Calculations on monoclinic Se8 Sn2 Zr3 (C2/m, #12) with r2SCAN+SOC yield a hole mass (harmonic mean over directions) of 0.521 m_e. Calculations on Co at the Si position (Co_Si) in reidite (zirconium silicate) (1-in-4 replacement) with LAK yield a net spin moment of the cell of 5 μB and a largest spin moment on one atom of 3.246 μB. With DSH, we obtain for H at the O position (H_O) (site 3 of 3) in rhombohedral Cr2 O11 Ta2 (R-3m, #166) (1-in-22 replacement) (remark: doubtful: differences from other cells or methods may come from unequal k-meshes, smearings or other settings) a largest spin moment on one atom of 1.284 μB. Calculations on a (010)-oriented orthorhombic Au5 Ta1 surface (Amm2, #38) (slab thickness = 7.0 Å) with r²SCAN yield a calculated band gap of 0.0 eV. With r²SCAN, we obtain for a neutral Mg vacancy (V_Mg) (next to 2 Ca, 9 Mg and 1 Pd) in triclinic Ca1 Mg11 Pd1 (P-1, #2) (26-atom cell, chemical potentials of the pure elements) a formation energy of 0.9 eV. Calculations on Bi substituting for Te (next to 3 Ti) in a sheet of ZrTi3Te8 (1 in 24) with WC (remark: doubtful) yield a work function of 5.1 eV. With LDA, we obtain for a (10-11)-oriented rhombohedral Ag2 Cu2 In1 surface (R-3m, #166) (slab thickness = 10.0 Å) a work function of 4.4 eV. Calculations on a (010)-oriented orthorhombic Ga2 Mn1 O8 W1 surface (Cmmm, #65) (slab thickness = 10.0 Å) with r2SCAN+rVV10 (remark: doubtful: it includes the strain energy of another functional's geometry) yield a surface energy of 0.6 J/m2. With r2SCAN+rVV10, we obtain for Hg at the Ga position (Hg_Ga) in L12 Fe3Ga (1-in-8 replacement) a substitution energy of 1.9 eV. Calculations on SrAu2Ag2 (I4/mmm) with rev-vdW-DF2 yield a density of states within about 0.2 eV of the Fermi level of 0.373 states/eV per atom. Calculations on a (010)-oriented monoclinic Ge1 In1 Te3 surface (P21/m, #11) (slab thickness = 8.5 Å) with PET-OMAD-S (machine-learned potential) yield a surface energy of 0.3 J/m2. With r²SCAN, we obtain for Zn at the Al position (Zn_Al) in tetragonal Al1 Fe1 O6 Sr2 (P4/mmm, #123) (1-in-4 replacement) a lattice constant a of 3.814 Å, a lattice constant c of 7.677 Å, a mean distance from the doped site to its 6 nearest neighbours of 2.031 Å and a change in volume per atom of 1.958 %. With SevenNet-l3i5 (machine-learned potential), we obtain for monoclinic Ge1 Mg2 O8 Si2 (C2/m, #12) a volume of 11 Å³/atom. With PBEsol, we obtain for Os at the Fe position (Os_Fe) in tetragonal iron trialuminide (P42/mnm, #136) (1-in-8 replacement) a substitution energy of 0.0 eV. Calculations on triclinic O6 Sc2 V1 Zn1 (P1, #1) with HSE06 yield a calculated widest gap near the Fermi level of 2.863 eV, a calculated gap between filled and empty levels of 2.863 eV and a largest spin moment on one atom of 0.803 μB. With rMS-RPBEl, we obtain for a (11-20)-oriented rhombohedral Mg1 Se3 Te1 Zn3 surface (R3m, #160) (slab thickness = 10.3 Å) an electron affinity of 3.4 eV.